cubic BN, Fe_B defect, net spin moment: 0 μB for charge +1, 1 μB for charge 0, metastable defect configuration for charge 0 by HISS + one-dimensional multiphonon theory with HSE06 coupling (remark: a lower electronic state was found; other routes probably dominate; such values missed their lab check badly, and real capture can be far faster) -> direct multiphonon capture cross-section at 300 K (hole capture at charge 0) 3.8e-20 cm²
HfO2 on Si(001) with an interfacial SiO2 layer, O atom (bonded to 1 Si at 1.69 Å and 2 Hf at 1.99 to 2.32 Å; 2.0 Å from the defect's centre; 0.3 Å into the amorphous SiO2 from the SiO2/HfO2 interface nearest the channel's upper face) at an O vacancy (charge 0; 0.5 Å into the amorphous SiO2 from the SiO2/HfO2 interface nearest the channel's upper face) in a stack by r2SCAN ΔSCF on HSE06 geometries (remark: atoms' shifts narrowly missed their lab check; one small model of the interface; a final state kept from drawing electrons into an empty level; without the defect, a final state kept from drawing electrons into an empty level) -> core-level O 1s binding-energy shift (relative to the same atom without the defect) 0.48 eV
amorphous oxide of Ga and Zn in the atomic ratio 1:1, Zn atom (bonded to 4 O; 3.85 Å from the defect) at an O vacancy holding one H (charge -1; as H on metal; the missing O was bonded to 2 Ga and 1 Zn; nearest metals Ga at 1.4 Å, Ga at 2.0 Å, Zn at 2.0 Å, Ga at 3.3 Å and Ga at 3.5 Å) by LAK on r2SCAN geometries (remark: such values missed their lab check; a learned potential made the glass; metals trap two of the electrons; includes a lasting rearrangement of the glass) -> quadrupole coupling C_Q of ⁶⁷Zn -29.0 MHz
rutile TiO2 (P42/mnm), Al on Ti's site, net spin 2 μB at charge +1 and 1 μB at charge 0 by DD-r2SCAN (remark: depends on the cell's size; the host itself traps this carrier about as well) -> transition level above valence band (+1/0) 0.41 eV, transition level below conduction band (+1/0) 3.06 eV
WSi2 (tungsten silicide) (I4/mmm, no. 139), iron diffusion by exchange with a vacancy, on the W sublattice, in a pair with one W vacancy by optB86b-vdW on r2SCAN geometries (remark: the same calculation in r2SCAN missed its lab check; may not be converged with the cell's size; an upper bound) -> activation energy of diffusion at a fixed vacancy concentration 6.36 eV
monoclinic ZrO2 (P2_1/c, no. 14), O_i–O_i, charge state +1, 3-fold coordinated O site, C1 symmetry by RPBE at r2SCAN's lattice -> bond length O-O (the shortest at the defect) 1.412 Å, bond length O-O (the 2nd shortest at the defect) 1.487 Å
ordered Sc0.125Al0.875N (Cm, no. 8), Sr_Sc defect, ordered phase of the alloy by DFT-HSE06 (remark: this charge state isn't settled) -> distance from the Sr atom to its nearest neighbour, N (charge -1) 2.27 Å, displacement of the Sr atom from the lattice site (charge -1) 0.08 Å
In-Ga-Zn oxide (amorphous, 5:1:6 metal atomic ratio), hydroxyl's H at interstitial H (charge +1) by HSE06 on r2SCAN geometries (remark: such values missed their lab check, which had only other elements; a learned potential made the glass; some sites aren't minima in HSE06; some sites include a lasting rearrangement of the glass) -> size of the quadrupole coupling C_Q of ²H (mean over 30 sites) 0.241 MHz, size of the quadrupole coupling C_Q of ²H (lowest of 30 sites) 0.128 MHz, size of the quadrupole coupling C_Q of ²H (highest of 30 sites) 0.306 MHz, scatter (1σ) of the size of the quadrupole coupling C_Q of ²H (over 30 sites) 0.052 MHz, size of the quadrupole coupling C_Q of ²H (mean over the 11 sites where its O is bonded to 2 In and 1 Zn) 0.243 MHz, size of the quadrupole coupling C_Q of ²H (mean over the 7 sites where its O is bonded to 3 In) 0.242 MHz
OH/H-terminated GaAs(110) (OH on every top Ga, H on every top As), etch step *Ga + *OH + HCl(g) + H2O(g) → *Ga-Cl + H2O(g) + H2O(g) (HCl turning OH into H2O, with H2O as the proton's relay), surface unit cell of 1.35 nm² by ωB97M-V//r2SCAN+rVV10 (remark: not checked against measurements; a better way to the gas may need less; the surface is metastable, as it has a lower form) -> desorption energy of both gaseous products 1.33 eV
amorphous oxide of Ga and Zn in the atomic ratio 5:1, O atom (bonded to 2 Ga and 1 Zn; 3.25 Å from the defect) at interstitial H (charge -1; as a hydroxyl; nearest metals Ga at 2.3 Å, Ga at 2.4 Å, Ga at 2.4 Å, Zn at 2.7 Å and Ga at 3.1 Å) by DFT-r2SCAN (remark: not checked against measurements; a learned potential made the glass; metals trap two of the electrons; includes a lasting rearrangement of the glass; without the cell's charged background, about 0.2 eV higher per unit of positive charge; with the core hole its sign may differ) -> initial-state O 1s binding-energy shift (relative to its element's mean in the defect-free film) -0.45 eV, initial-state O 1s binding-energy shift (relative to the same atom without the defect) 0.17 eV
clean ZnO(10-10) surface (wurtzite, B4), reaction AlMe2* → AlMe* + Me* (further dissociation; following AlMe3 → AlMe2* + Me*; the grafted Al is bonded to two O and one Zn of the surface), surface cell area 1.34 nm² by rev-vdW-DF2//r2SCAN+rVV10 (remark: not checked against measurements) -> activation barrier 0.36 eV, reverse barrier 0.45 eV
reaction Ir(EtCp)(chd)* → Ir(cyclo[C(CHCH3)CHCHCHCH])(chd)* + H* on Ir(111) precovered with 5.6 CO per nm², 1.61 nm² cell, chd: 1,3-cyclohexadiene by harmonic transition-state theory on r2SCAN+rVV10//rev-vdW-DF2 (remark: the same calculation in rev-vdW-DF2 missed its lab check on clean surfaces' barriers; any barrier to entering the layer is left out; may be too fast, as any rise to the separated fragments isn't counted) -> log10 of the reaction probability per collision from the gas (300 °C, if the layer doesn't block it) 0.0